r²SCAN run on Ag8Ga6Sn (R-3) finished: interband contribution to ε2 at 3 eV = 7.4, interband contribution to ε2 at 5 eV = 3.5
r²SCAN run on RaGa2 (P6/mmm) finished: interband contribution to ε2 at 3 eV = 12, interband contribution to ε2 at 5 eV = 6.7
r²SCAN run on ZrCuGeSb (P4/nmm) finished: interband contribution to ε2 at 3 eV = 18, interband contribution to ε2 at 5 eV = 11
r²SCAN run on TiPt12Sn3 (P4/mmm) finished: interband contribution to ε2 at 3 eV = 21, interband contribution to ε2 at 5 eV = 8.2
r2SCAN+rVV10 run on Ba-Cd-Bi compound BaCdBi2 (I4/mmm) finished: interband contribution to ε2 at 3 eV = 15, interband contribution to ε2 at 5 eV = 6.6
r²SCAN run on SrAg5Zn2 (Immm) finished: interband contribution to ε2 at 3 eV = 2.6, interband contribution to ε2 at 5 eV = 4.4
r²SCAN run on Sc-Rh-In compound Sc3Rh4In (R-3m) finished: interband contribution to ε2 at 3 eV = 8.9, interband contribution to ε2 at 5 eV = 14
r²SCAN run on Hf2RhGe2 (C2/m) finished: interband contribution to ε2 at 0.5 eV = 52, interband contribution to ε2 at 0.75 eV = 30, interband contribution to ε2 at 1 eV = 24, interband contribution to ε2 at 1.25 eV = 22, interband contribution to ε2 at 1.5 eV = 21, interband contribution to ε2 at 2 eV = 21
r²SCAN run on Rh-Pt compound Rh5Pt4 (I4/mmm) finished: interband contribution to ε2 at 0.5 eV = 161, interband contribution to ε2 at 0.75 eV = 86, interband contribution to ε2 at 1 eV = 61, interband contribution to ε2 at 1.25 eV = 49, interband contribution to ε2 at 1.5 eV = 39, interband contribution to ε2 at 2 eV = 28
r²SCAN run on Ru (Fm-3m) finished: interband contribution to ε2 at 3 eV = 23, interband contribution to ε2 at 5 eV = 4.2
r²SCAN run on Y2NiRuZn (Imm2) finished: interband contribution to ε2 at 0.5 eV = 65, interband contribution to ε2 at 0.75 eV = 51, interband contribution to ε2 at 1 eV = 35, interband contribution to ε2 at 1.25 eV = 27, interband contribution to ε2 at 1.5 eV = 20, interband contribution to ε2 at 2 eV = 18
r²SCAN run on rubidium calcium neptunium oxide (Rb2CaNpO6) (Fm-3m) finished: interband contribution to ε2 at 0.5 eV = 6.2, interband contribution to ε2 at 0.75 eV = 0.98, interband contribution to ε2 at 1 eV = 0.13, interband contribution to ε2 at 1.25 eV = 0.00, interband contribution to ε2 at 1.5 eV = 0.02, interband contribution to ε2 at 2 eV = 0.57
r²SCAN run on Zr2Ag3Au2 (Cmmm) finished: interband contribution to ε2 at 0.5 eV = 86, interband contribution to ε2 at 0.75 eV = 59, interband contribution to ε2 at 1 eV = 39, interband contribution to ε2 at 1.25 eV = 30, interband contribution to ε2 at 1.5 eV = 30, interband contribution to ε2 at 2 eV = 16
r²SCAN run on Ca4RhAg (C2/c) finished: interband contribution to ε2 at 0.5 eV = 66, interband contribution to ε2 at 0.75 eV = 45, interband contribution to ε2 at 1 eV = 32, interband contribution to ε2 at 1.25 eV = 23, interband contribution to ε2 at 1.5 eV = 16, interband contribution to ε2 at 2 eV = 9.0
r²SCAN run on Co-Cu compound Co4Cu (I4/m) finished: interband contribution to ε2 at 0.5 eV = 46, interband contribution to ε2 at 0.75 eV = 45, interband contribution to ε2 at 1 eV = 38, interband contribution to ε2 at 1.25 eV = 27, interband contribution to ε2 at 1.5 eV = 20, interband contribution to ε2 at 2 eV = 18
r²SCAN run on La-In-Al compound LaIn2Al (P4/mmm) finished: interband contribution to ε2 at 3 eV = 6.8, interband contribution to ε2 at 5 eV = 9.6
r²SCAN run on Li-Hg compound Li3Hg (Fm-3m) finished: interband contribution to ε2 at 0.5 eV = 29, interband contribution to ε2 at 0.75 eV = 50, interband contribution to ε2 at 1 eV = 31, interband contribution to ε2 at 1.25 eV = 12, interband contribution to ε2 at 1.5 eV = 6.8, interband contribution to ε2 at 2 eV = 2.6
r²SCAN run on Ag-Zn-Al compound Ag8ZnAl4 (C2/m) finished: interband contribution to ε2 at 3 eV = 8.4, interband contribution to ε2 at 5 eV = 3.8
r²SCAN run on Sr-Ca-Ag compound SrCa3Ag4 (Pmm2) finished: interband contribution to ε2 at 0.5 eV = 46, interband contribution to ε2 at 0.75 eV = 43, interband contribution to ε2 at 1 eV = 24, interband contribution to ε2 at 1.25 eV = 16, interband contribution to ε2 at 1.5 eV = 12, interband contribution to ε2 at 2 eV = 8.7
r²SCAN run on Cr2Co3Ir3 (P-6m2) finished: interband contribution to ε2 at 0.5 eV = 91, interband contribution to ε2 at 0.75 eV = 47, interband contribution to ε2 at 1 eV = 37, interband contribution to ε2 at 1.25 eV = 37, interband contribution to ε2 at 1.5 eV = 47, interband contribution to ε2 at 2 eV = 45
r²SCAN run on Zr8Ge2C3N3 (P-3m1) finished: interband contribution to ε2 at 0.5 eV = 79, interband contribution to ε2 at 0.75 eV = 43, interband contribution to ε2 at 1 eV = 36, interband contribution to ε2 at 1.25 eV = 32, interband contribution to ε2 at 1.5 eV = 25, interband contribution to ε2 at 2 eV = 21
r²SCAN run on Y2RuZn4 (P4/nmm) finished: interband contribution to ε2 at 3 eV = 17, interband contribution to ε2 at 5 eV = 5.4
r²SCAN run on potassium lutetium boride (K3LuB24) (Amm2) finished: interband contribution to ε2 at 0.5 eV = 27, interband contribution to ε2 at 0.75 eV = 17, interband contribution to ε2 at 1 eV = 6.5, interband contribution to ε2 at 1.25 eV = 2.8, interband contribution to ε2 at 1.5 eV = 1.4, interband contribution to ε2 at 2 eV = 1.4
r²SCAN run on titanium niobium germanide (TiNb2Ge) (Cmcm) finished: interband contribution to ε2 at 0.5 eV = 100, interband contribution to ε2 at 0.75 eV = 54, interband contribution to ε2 at 1 eV = 50, interband contribution to ε2 at 1.25 eV = 42, interband contribution to ε2 at 1.5 eV = 35, interband contribution to ε2 at 2 eV = 22